Within GGA-PBEsol, the (100) facet of TiSi (Cmmm, no. 65) (film thickness 7.2 Å) is found to have a mean distance to the closest neighbouring atom of 2.617 Å, a geometric slab thickness excluding atomic radii of 5.470 Å and a shortest interatomic contact of 2.587 Å.
ordered Cs2Te2.5Se0.5 (Cm, no. 8) was studied in GGA-PBE, where its average volume per atom equals 47.2 Å³ per atom.
Neutral H in an interstitial position in TiSi3O8 (C2/m, no. 12) (36-atom supercell) was studied in r²SCAN, where its net magnetic moment of the simulation cell (spin only) equals 1 μ_B and its largest local spin magnetic moment μ_spin equals 0.380 μ_B.
A (010) thin film of ZrSi (~10 Å thick, outermost Zr replaced by Pt) was studied in revPBE, where its work function φ equals 4.94 eV.
A neutral Bi-on-Te antisite in a sheet of Bi2Te2Se (under -1% of biaxial strain in its plane, 35-atom cell) was studied in HSE (remark: doubtful), where its ionization potential equals 5.63 eV.
Within GGA-PBE, a neutral Ge-on-Sn antisite (site 2 of 2) in SnGe2N4 (Pm) (28-atom cell) is found to have a mean outward NN displacement Δr around the defect of -0.162 Å and a maximum host-atom displacement Δr_max of 0.257 Å.
Within r2SCAN+rVV10, a 2D sheet of NiBr2 (R-3m, no. 166) (2-layer-thick film) is found to have a CBM depth below vacuum of 4.86 eV.
The (100) facet of NbMo2 (Fmmm, no. 69) (film thickness 4.8 Å) was studied in GGA-PBE, where its calculated band gap equals 0.00 eV.